- Ni1 O2 S1 Sr1 (space group Cmcm, no. 63): DFT (r2SCAN) (remark: doubtful: the cell and its end members may not have kept one structure) excess enthalpy over a mechanical mixture of P63/mmc SrNiO$_3$ and P63/mmc SrNiS$_3$ 108.9 meV per atom